Simulation summary

NbWS₄ (P3̄m1, trigonal), -2.25% (0001) biaxial strain by PBE+D3(BJ) => mean density of states in a window of roughly ±0.4 eV centred on EF 0.350 states/eV per atom, total energy per atom referenced to zero strain 16.50 meV per atom, average in-plane stress (tensile positive) -6.544 GPa
Sr2TiSnO6 (I4/m) by PBEsol => min. optical phonon freq. at Γ (imag. as negative) -40.83 1/cm, ⟨ε∞⟩ 4.986, isotropically averaged refractive index n(λ → ∞) 2.233, birefringence (ne − no) 0.019
LiCrPBr (P3m1, trigonal), +4.5% (0001) biaxial strain by PBEsol => lattice constant a 3.678 angstrom, c 6.287 angstrom, ρ 3.829 g/cm³, avg. NN distance rNN 2.554 angstrom, shortest Li nearest-neighbour distance 2.656 angstrom, strain along the (0001) plane normal -2.909 %
Sr₂PbTiO₆ (Fm3̄m, cubic) by r2SCAN (remark: doubtful) => harmonic mean of the directional hole effective masses 1.176 m_e